Simulation summary

AlCdCuS3 in Cm, No. 8, Al-site Mn | the study of a defect (r2SCAN, against HSE06's band edges) | defect's formation energy in mid-gap, under the growth that favours it -0.32 eV